DFT-PBEsol run on zinc blende BN, point defect As_B, in the q = +2 charge state (remark: from a small supercell, whose images affect the defect strongly) finished: distance between As and its 4 nearest N neighbours = 1.74 Å, force constant k of the As–N stretch (4 nearest N atoms) = 26.6 eV/Å²